Computed values

- 4H-SiC, complex of a Cl atom occupying a C lattice site and C on the Si site (Cl_C–C_Si), 4H polytype, charge 0, spin 1/2, on the hexagonal site of C and the quasi-cubic site of Si, about Cs symmetry, nucleus: C with 3 C at 1.60 to 1.61 Å, part of the defect, 4.25 Å from the atom with the most spin: DD-PBE0 on HSE06 geometries carbon-13 contact hyperfine coupling 3.12 MHz, dipolar part of the ¹³C hyperfine interaction, (A∥ − A_iso)/2 0.15 MHz, N↑ − N↓ in the atom's Voronoi cell 0.001 electrons
- cubic diamond (C), substitutional Cr impurity (Cr_C), charge -1, spin 1/2, about D2d symmetry, nucleus: C with 4 C at 1.50 to 1.56 Å, 2.57 Å from the atom with the most spin, mean of 8 alike: r2SCAN on HSE06 geometries (remark: in a test radical the isotropic part was over 25% off the all-electron value) carbon-13 contact hyperfine coupling 2.99 MHz, dipolar part of the ¹³C hyperfine interaction, (A∥ − A_iso)/2 1.42 MHz